HISS gives Fe₂CoGa (P4/mmm) a largest atomic spin magnetic moment of 3.139 μ_B.
optPBE-vdW gives Ag₃Cu₇ (P4/mmm) (remark: doubtful: it includes the strain energy of another functional's geometry) an E_form of 0.06 eV per atom.
r2SCAN+D3(BJ) predicts that Hf4S5Te3 (Pm) has a unit cell dimension a of 6.473 Å, a b-axis lattice constant of 3.759 Å and a cell parameter along the c axis of 12.80 Å.
DFT-HSE06 gives a neutral aluminum antisite on the gallium site (site 2 of 3) in In₃Ga₃AlAs₇ (P1) (28-atom cell) a calculated largest E_g near the Fermi energy of 1.006 eV and a calculated E_LUMO − E_HOMO of 1.006 eV.
DFT-PBEsol gives a manganese atom occupying a chromium lattice site in CrPt₂Pd (P4/mmm) (1 in 8) (remark: doubtful) a net spin magnetization integrated over the cell of 21.55 μ_B.
DFT-r2SCAN gives a neutral silicon-site vacancy (site 1 of 2) in W₂TiSi₂C₅ (P3m1) (40-atom cell) a mean density of states in a window of roughly ±0.4 eV centred on E_F of 0.363 states/eV per atom.
BEEF-vdW gives a neutral zinc-site vacancy (site 4 of 4) in LaAg₄Zn₈ (C2/m) (26-atom cell) a mean density of states in a window of roughly ±0.4 eV centred on E_F of 0.420 states/eV per atom.
DFT-r2SCAN predicts that an iron atom occupying a germanium lattice site in Ni₂Ge (P6₃/mmc) (1 in 12) has a mean density of states in a window of roughly ±0.4 eV centred on E_F of 0.567 states/eV per atom, a spin polarisation near the Fermi level of -10.23 %, a net spin magnetization integrated over the cell of 5.407 μ_B and a largest atomic spin magnetic moment of 3.327 μ_B.
DFT-PBEsol predicts that the Mn₃Pt (111) surface (Pm3̄m) (6.2 Å film) (remark: doubtful) has a WF of 5.04 eV.
DFT-r2SCAN gives NiPd₃Au₃In₂ (Cm) an average distance d_avg from Pd to the 12 nearest atoms of 2.862 Å and an average distance d_avg from Ni to the 12 nearest atoms of 2.832 Å.
rev-vdW-DF2 gives a slab model of the (100) surface of Hf₂TaSi₂ (about 14 Å thick (on the ordered crystal's own axes)) a mean density of states in a window of roughly ±0.2 eV centred on E_F of 0.699 states/eV per atom.
DFT-HSE06 gives a neutral platinum antisite on the palladium site (site 7 of 7) in PtPd₁₄Bi (Amm2) (32-atom cell, from the pure elements) (remark: doubtful: it includes the strain energy of another functional's geometry) an energy of formation of 0.08 eV.